Computed values

Task: estimate the DFT-HSE06 result for Ba3(UO2)2(As2O7)(AsO4)2 (C2/c, no. 15).
Answer: calculated minimum direct energy gap 4.52 eV, calculated electronic band gap Eg with SOC included 4.30 eV and calculated lowest direct energy gap with spin–orbit effects 4.30 eV

Q: What does DFT-r2SCAN give for AcTc2O8Br (C2/m)?
A: The calculated minimum direct energy gap is 2.40 eV and the calculated electronic band gap Eg with SOC included is 2.21 eV.

Task: estimate the r2SCAN+U+rVV10 result for AlMoBr7 (Pc, no. 7).
Answer: calculated minimum direct energy gap 0.60 eV

Task: estimate the DFT-HSE06 result for Cu2ZnTeO6 (C2/c).
Answer: calculated minimum direct energy gap 3.20 eV and calculated electronic band gap Eg with SOC included 3.15 eV